Computed values

crystal & space group & theory & enthalpy of formation [eV per atom] \\
\hline
MgCd2ZnO4 & P3m1 & PBEsol & -1.5 \\